Calculated properties

Crystal	System	Functional	Remark	Result
Si(100)-(2×1), with one NH2 and one H on each dimer, and every NH2 on the same side of the row	Si atom (in ClH2Si; bonded to 2 H and Cl, and to N of the surface) of reacted SiH2Cl2 (split into ClH4NSi (with NH2 from the slab, with no bond to the surface) and Cl (on Si)), coverage 0.85 per nm²	r2SCAN ΔSCF on r2SCAN+rVV10 geometries	its lab check passed, but had no case like this; other products may be lower	Si 2p3/2 XPS peak position on a binding-energy scale zeroed at the adsorbate-free surface's vacuum level and calibrated with one measured line 106.16 eV; ΔBE(Si 2p3/2) vs. the substrate peak 2.92 eV; initial-state contribution to the Si 2p3/2 core-level shift relative to the substrate peak 0.70 eV; Si 2p3/2 XPS shift due to final-state effects, measured from the substrate's own peak 2.22 eV
a-SiO2 (4.1 Si-CH3/nm²)	surface Si atom (bonded to 2 O and C, and to Cl of the adsorbate; 1.9 Å below the adsorbate-free surface's top heavy atom) beside reacted BCl3 (split into CH3BCl2 (with CH3 from the slab, with no bond to the surface) and Cl (on Si)), coverage 0.69 per nm²	PBEsol ΔSCF on r2SCAN+rVV10 geometries	its lab check passed, but had no case like this; one small patch, and a learned potential made the glass; other products may be lower	Si 2p3/2 XPS peak position on a binding-energy scale zeroed at the adsorbate-free surface's vacuum level and calibrated with one measured line 107.32 eV; ΔBE(Si 2p3/2) vs. the substrate peak -0.51 eV